DFT results

the ZrN(10-10) surface (P63/mmc, #194) (film thickness 5.5 Å) was studied in PBE, where its work function equals 3.84 eV. Experimentally, ZrN (Fm-3m) has a work function of 3.9 eV.
Within PBEsol, the ZrTi4N5(001) surface (Immm, #71) (film thickness 7.6 Å) is found to have an avg. NN distance rNN of 2.014 angstrom, a separation of the film's two opposite outermost atomic planes of 6.010 angstrom and a shortest interatomic distance of 1.962 angstrom.
YScIn2N4 (Cm, #8) was studied in r2SCAN, where its cell parameter a equals 11.00 angstrom, its unit-cell parameter b equals 3.328 angstrom, its c-axis length equals 5.710 angstrom and its β angle of the conventional unit cell equals 99.33 deg.
An atomically thin sheet of Ge2SSe (P21/m, #11) (3 layers thick) was studied in r2SCAN, where its CBM depth below vacuum equals 3.56 eV.
the B3 ZnO(110) surface (film thickness 11.3 Å) was studied in TPSS, where its ionization potential equals 5.83 eV. Measurements on ZnO (P63mc) find an ionisation energy of 7.3 eV (n-type, depends on adsorbed gases).
The (001) surface of Pt2Mo-type VNi2 (Immm) (7.5 Å film) was studied in PBE, where its electronic DOS in a window of about ±0.2 eV centered on the Fermi energy equals 1.408 states/eV per atom.
An atomically thin sheet of In2SeS was studied in PBEsol (remark: doubtful), where its CBM depth below vacuum equals 4.35 eV.
Substitutional Al on the Cd site in CdSnSb2 (I-42d, #122) (+0.75% biaxial strain in the (001) plane, 1/8 doping) was studied in r2SCAN, where its computed HOMO-LUMO energy gap ΔEHL equals 0.000 eV.
A (010) surface slab of PdNiGeSi (thickness ≈ 12 Å, indices referred to the ordered cell) was studied in r2SCAN, where its computed energy gap equals 0.00 eV.
Within PET-OMat-S (machine-learned potential), substitutional Ge on the Al site in D0c Pt3Al (1 of 8 replaced) is found to have an energy of substitution of 1.52 eV.
Within r2SCAN, substitutional F on the B site in Ti2ReB2 (P4/mbm, #127) (12.5% F doping) is found to have a cell parameter a of 5.979 angstrom, a c-axis length of 3.185 angstrom, an average distance from the dopant site to its nearest neighbor of 2.114 angstrom and a change in average atomic volume of 1.989 %.
rock-salt InN (Fm-3m) was studied in WC, where its electronic DOS in a window of about ±0.2 eV centered on the Fermi energy equals 0.033 states/eV per atom.
An atomically thin sheet of GeBiSbTe4 (R3m, #160) (1 ML) was studied in rev-vdW-DF2 (remark: doubtful: it includes the strain energy of another functional's geometry), where its formation enthalpy equals -0.08 eV atom⁻¹.
Fe5Rh4Co (P4/m, #83) was studied in PBE, where its formation enthalpy equals -0.03 eV atom⁻¹.
Within PBEsol, the AuInO2(10-10) surface (R-3m, #166) (film thickness 4.8 Å) is found to have a work function of 5.56 eV.
Within r2SCAN, substitutional Bi on the Mg site (site 1 of 2) in Mg2GeSiN4 (P21, #4) (1 of 8 replaced) (remark: doubtful) is found to have a maximum local spin moment of 0.118 μ_B.
The (100) facet of VO2(R) (film thickness 9.1 Å) was studied in PBEsol, where its work function equals 5.71 eV. As measured, VO2 (P21/c) has a work function of 4.81 eV.
Within PBE, Ga3AlP3As (R3m) is found to have a computed energy gap of 1.38 eV.
Within LDA, a sheet of TiSn2S4Se2 (C2/m) (2 layers) is found to have an electronic DOS in a window of about ±0.2 eV centered on the Fermi energy of 0.184 states/eV per atom.
Within PET-OMAD-S (machine-learned potential), LuVS6 (Pm, #6) (remark: doubtful: it includes the strain energy of another functional's geometry) is found to have a formation enthalpy of -0.85 eV atom⁻¹.
Within PBEsol, the (100) surface of ZrTiO4 (Pmma) (5.8 Å film) is found to have an ionization potential of 6.45 eV.
A sheet of SnPtS4 (P2/m) (2 layers) was studied in PBE+D3(BJ), where its ionization potential equals 6.08 eV.
A neutral Hf vacancy (site 2 of 2) in Hf2Zr3TiN6 (P3m1, #156) (48-atom cell, chemical potentials of the pure elements) was studied in MACE-MPA-0 (machine-learned potential), where its E_form equals 2.99 eV.
Within r2SCAN, the RhTaO4(110) surface (I41md, #109) (film thickness 7.1 Å) is found to have an avg. NN distance rNN of 1.922 angstrom, a separation of the film's two opposite outermost atomic planes of 6.657 angstrom and a shortest interatomic distance of 1.854 angstrom.